Simulation summary

| Compound | Space group | System | Theory | Heat of formation [eV atom⁻¹] |
|---|---|---|---|---|
| InSrN | Cmcm | no spin | r²SCAN | -0.6 |
| AlSc2N3 | Imm2 | - | r²SCAN | -2.0 |
| Ru2O6S | Pnma | - | r2SCAN+rVV10 | -1.0 |
| Mg5Se3 | P3 | - | r2SCAN+rVV10 | -1.1 |